Simulation summary

CdIn<sub>2</sub>GeAs<sub>4</sub> (I-42m, #121) | PBEsol | computed bandgap energy 0.00 eV
Pb<sub>3</sub>Hg<sub>2</sub>S<sub>5</sub> (I4/mmm, #139) | r2SCAN | E<sub>f</sub> -0.43 eV per atom
ZnGa2SnO6 (P-6m2) | r2SCAN+D3(BJ) | E<sub>f</sub> -1.58 eV per atom
Ta3W13 (Amm2) | PET-OMAD-S (machine-learned potential) | atomic volume 16.0 Å³ per atom